Hf2Zr2Se5Te3 (space group Pm), nanosheet, 2 monolayers by optB88-vdW (remark: doubtful: the k-mesh, or the interpolation on it, may be too coarse) → average DOS within approximately ±0.2 eV of the Fermi level 0.145 states/eV per atom
GaS (space group P63mc), sheet, 2 layers by PBE+D3(BJ) → cleavage energy 0.3 J/m²
PbSnSSe (space group R3m), (11-20) facet, 8.4 Å thin film by vdW-DF-cx → calculated band-gap energy 0.9 eV
InGaAl4N6 (space group Cm), C_N defect (site 1 of 6), on 1 of 24 sublattice sites by GGA-PBEsol → substitution energy E_sub 4.8 eV
CdSnAs2 (space group R-3m), (11-20) facet, 6.0 Å thin film by GGA-PBEsol → average nearest-neighbor distance 2.638 angstrom, film thickness t from the outermost nuclear positions 4.806 angstrom, shortest interatomic contact 2.582 angstrom
SrIn2 (space group P63/mmc) by SevenNet-0 (machine-learned potential) → cell volume per atom 31 Å³/atom
α-SnO (space group P4/nmm), Ga substituting for Sn, under -0.75% of biaxial strain in the (001) plane, 1 in 16 by r²SCAN (remark: doubtful: it includes the strain energy of another functional's geometry) → substitution energy E_sub 0.5 eV
MnPtSb (space group F-43m), (110) surface, 6.6 Å film by BLYP → magnetization M 1.3 μB/atom
ordered Si0.75Ge0.25 (space group P-4m2), As_Si defect (next to 2 Ge and 2 Si), on 1 of 24 sublattice sites by PET-OMAD-S (machine-learned potential) → substitution energy E_sub 0.4 eV
InGaAl2N4 (space group Pm), Si substituting for Ga, 1 in 4 by SevenNet-l3i5+D3(BJ) (machine-learned potential) → substitution energy E_sub -1.4 eV
ferroelectric LiTaO3 (space group R3c), (11-20) facet, 7.7 Å thin film by GGA-PBEsol → conduction band minimum below the vacuum level 4.0 eV
Hf3CN2 (space group P21/m), V_C^{×} defect, 24 atoms per supercell, pure elements as reference by GGA-PBEsol → formation energy 2.1 eV
Bi2Sb2STeSe4 (space group Cm) by PBE+D3(BJ) → average nearest-neighbor distance around Te (CN = 3) 2.993 angstrom, average nearest-neighbor distance around Se (CN = 3) 2.871 angstrom
ordered Hf0.625Zr0.375Si (space group C2) by PW91 (remark: doubtful: it includes the strain energy of another functional's geometry) → ΔEf -0.8 eV per atom
PbGeSSe (space group Pmn21), (100) facet, 8.0 Å thin film by HSE06@PBE → calculated Eg^dir 1.384 eV
Al3Ga3PN5 (space group P1), S_N defect (site 4 of 5), x_S = 20% by GGA-PBE → calculated widest DOS gap near the Fermi level EF 1.623 eV, calculated ε(lowest unoccupied) − ε(highest occupied) 0.000 eV
Cs2SnBr2I4 (space group Imm2), (110) facet, 6.6 Å thin film by HSE06@PBE → conduction band minimum below the vacuum level 4.7 eV
InGa2Sb3 (space group P1) by GGA-PBEsol → calculated ε(lowest unoccupied) − ε(highest occupied) 0.036 eV
TiTaWN3 (space group P3m1), V_N^{×} defect (next to 3 Ti and 3 W), 24 atoms per supercell by GGA-PBEsol → average DOS within approximately ±0.4 eV of the Fermi level 0.430 states/eV per atom
InAlAsSb (space group P3m1), Pb_In defect, on 1 of 9 sublattice sites by GGA-PBEsol → calculated ε(lowest unoccupied) − ε(highest occupied) 0.000 eV
InGaP2 (space group P3m1), neutral P vacancy (next to 3 Ga and 1 In), 36-atom cell by GGA-PBEsol → average outward movement of the atoms coordinating the defect site -0.162 angstrom, displacement d_max of the most displaced host atom 0.856 angstrom
zincblende GaN, (110) facet, 6.4 Å thin film by GGA-PBEsol → conduction band minimum below the vacuum level 4.2 eV; vs experimental value: GaN (wurtzite, P63mc): electron affinity 4.1 eV (298 K)
HfSn2S5Se, nanosheet by GGA-PBE (remark: doubtful: it includes the strain energy of another functional's geometry) → ΔEf -0.7 eV per atom
ordered Na0.5Li2.5Sb (space group P3m1) by MACE-MPA-0+D3(BJ) (machine-learned potential) → cell volume per atom 20 Å³/atom